Computed values

CuGaS2 (space group No. 166); DFT-PBEsol; m_e* 0.30 m_0; vs experiment: CuGaS2 (I-42d): electron mass = 0.13 m_e (phase-shift-difference)
CsNa2OSe3Ta (space group No. 8), under 2 GPa; DFT (LDA); m_e* 1.75 m_0
F3GaH3N (space group No. 39), (010) in-plane biaxial strain of +2.25%, no out-of-plane cell relaxation; DFT-r2SCAN; m_e* 0.54 m_0
CdIn4P4S (space group No. 160), -1% biaxial strain parallel to (0001); DFT-r2SCAN; m_e* 0.09 m_0